{"compound": "pristine Si(001)(2×1)", "system": "band of the wag of GeH2 bonded to Ge (mixed with the wag of H bonded to Ge and Si; the higher in wavenumber of 2 such; one mode per cell) at the reacting site after the step Ge2H6(g) → Ge2H5* + H* (at the two atoms of one dimer (bare Si and bare Ge)), cell area 2.4 nm²", "method": "GGA-PBEsol", "remark": "not checked against measurements; the product may have lower forms; rough, from few k-points", "absolute IR intensity A per cell (E ∥ surface, both directions summed) [km/mol]": 200}
{"compound": "H-covered Ge(001)-2×1", "system": "reaction SiH2Cl2(g) + H* → SiHCl2* + H2(g) (exchange with a surface group; the two bonds swap partners) at a surface Sn atom next to Ge, 2.56 nm² cell", "method": "r2SCAN+rVV10", "remark": "not checked against measurements; a lower path may exist", "activation barrier relative to the adsorbed state [eV]": 2.07, "transition-state energy relative to the separated reactants [eV]": 1.80, "reverse activation barrier measured from the adsorbed final state [eV]": 2.29, "overall activation energy, largest rise from any state to a later one, with desorption included [eV]": 2.07}
{"compound": "ordered Sc0.125Al0.875N", "space_group": "Cm", "system": "interstitial silver (Ag(i)), alloy with an ordered atomic arrangement", "method": "DD-RSH-CAM", "d_min(Ag–N), q = +3 [Å]": 2.05, "d_min(Ag–N), q = +2 [Å]": 1.99, "d_min(Ag–N), q = +1 [Å]": 2.05, "d_min(Ag–N), q = -1 [Å]": 2.13, "d_min(Ag–N), q = -2 [Å]": 2.18}
{"compound": "the aqueous oxidation of the Ge-Ge bond of Ge(OH)3-GeH3 (a cluster model of germanium) by H2O2 with HCl", "system": "3 further explicit waters, etchant at 1 mol/L, its parts already together, a second alternative to the lowest path found, multistep oxidation", "method": "r2SCAN-D4/SMD//B3LYP-D4", "remark": "this method missed its lab check; rough, as a constrained structure stands in for a saddle; ωB97M-V's barriers for Ge and SiGe are far above those from measured etch rates", "maximum Gibbs energy rise from the reactants or any minimum to a later transition state at 25 °C [kJ/mol]": 81.2}
{"compound": "fluorinated (-111) surface of monoclinic HfO2 with 18.3 F atoms per nm²", "system": "reaction Hf(N2H4)* + N2H4(g) → Hf(N2H4)2* at a top Hf atom (originally bonded to 6 F; already out on the surface, 6.3 Å from its lattice site), rebuilt surface, 1.31 nm² simulation cell", "method": "r2SCAN+rVV10", "remark": "not checked against measurements; the surface has many rebuilt forms, and lower ones may exist; the surface is metastable, as it has a lower form", "reaction energy for uptake of the ligand [eV]": -1.85}
{"compound": "zinc blende Si0.5Ge0.5", "space_group": "F-43m", "system": "phosphorus dopant on a germanium site complexed with a boron dopant on a germanium site (P(Ge)–B(Ge)), an ordered alloy, charge 0, Cs symmetry, local vibrational mode: the 5th highest of 10", "method": "r²SCAN", "harmonic frequency ω [1/cm]": 421}
{"compound": "gaseous AlH3(NCMe)", "system": "name: (acetonitrile)trihydridoaluminium", "method": "G0W0@ωB97X-D3(BJ)//ωB97X-D3(BJ)", "IE of occupied level 1, numbered from the top with degenerate levels merged [eV]": 10.0}
{"compound": "product complex of the gas-phase ligand exchange MoH2Cp2 + TiCl4 → MoHCp2Cl + TiHCl3", "system": "multiplicity: singlet", "method": "PW6B95-D3(BJ)//ωB97X-D3(BJ)", "remark": "not checked against measurements", "relative enthalpy ΔH at 298 K (isolated reactants taken as zero) [kJ/mol]": 12.4}
{"compound": "gaseous BH2(OH)", "system": "name: hydroxyborane", "method": "binary-encounter-Bethe (BEB) theory on G0W0 levels//ωB97X-D3(BJ)", "remark": "this method missed its lab check", "peak electron-impact total ionization cross section (TICS) [Å²]": 4.47}
{"compound": "AlN(000-1) with H background coverage around the reaction site", "system": "reaction C2H5* → C2H5(g) (desorption of a radical) at a surface N atom, H adatoms at 0.75 per surface atom, one of them on an adjacent N, 1.00 nm² cell", "method": "rev-vdW-DF2//r2SCAN+rVV10", "remark": "not checked against measurements", "desorption energy [eV]": 3.65}
{"compound": "indium zinc oxide (amorphous, 1 In per 3 Zn)", "system": "Zn atom (bonded to 4 O; 2.71 Å from the defect) at interstitial H (charge -1; as H on metal; nearest metals Zn at 1.5 Å, Zn at 1.8 Å, Zn at 2.1 Å, Zn at 2.7 Å and Zn at 3.1 Å)", "method": "r²SCAN", "remark": "such values missed their lab check; a learned potential made the glass; usually not the lowest form at this charge", "⁶⁷Zn quadrupolar coupling constant C_Q [MHz]": -15.0, "EFG tensor asymmetry": 0.26}
{"compound": "HCHO/Ru(0001) (methylcyclopentadienyl precoverage 1.9 nm⁻²)", "system": "surface cell area 1.59 nm²", "method": "RPBE//rev-vdW-DF2", "remark": "the same calculation in rev-vdW-DF2 missed its lab check on clean surfaces; the clean surface's cell may differ in width", "change in adsorbate binding energy from the clean surface (positive = weakened, negative = strengthened) [eV]": 0.07}
{"compound": "AlEt3 adsorbed on bare bixbyite In2O3(111)", "system": "coverage 0.56 per nm², intact", "method": "RPBE-D3//r2SCAN+rVV10", "remark": "not checked against measurements; counts from the monomer, though the vapour can be largely dimers; at best metastable, as a reacted form is lower in r2SCAN+rVV10", "ΔE_ads (negative means binding) [eV]": -1.88}
{"compound": "W-site La in amorphous W2C", "system": "sample mean, one value per site", "method": "r²SCAN", "remark": "not checked against measurements; a learned potential made the glass; some hops end in hardly any well; only 1 site gave a value; sites were chosen for an easy hop of the host's atom", "ΔE‡ for the hop into a neighboring W vacancy [eV]": 0.33}
{"compound": "O diffusion along the coincidence interface of Cu(001) with TiN(001)", "system": "surface cell ratio 13:9, misorientation 33.7°, ε1 = 1.5% and ε2 = 1.5% in TiN", "method": "RPBE", "remark": "the same calculation in r2SCAN missed its lab check; an idealized interface", "ΔE for moving the solute from its most stable bulk Cu site to the segregation site (negative = downhill) [eV]": -1.94}
{"compound": "vapor-phase conversion of MoO2I2 and SiCl4 into MoO2ClI and SiCl3I by exchange of ligands", "method": "transition-state theory with Eckart tunneling on ωB97M-V//ωB97X-D3(BJ)", "remark": "not checked against measurements", "log10 k at 100 °C (high-pressure limit, k in cm³ molecule⁻¹ s⁻¹)": -33.7, "log10 k at 200 °C (high-pressure limit, k in cm³ molecule⁻¹ s⁻¹)": -29.7, "log10 k at 300 °C (high-pressure limit, k in cm³ molecule⁻¹ s⁻¹)": -27.2, "log10 k at 400 °C (high-pressure limit, k in cm³ molecule⁻¹ s⁻¹)": -25.3}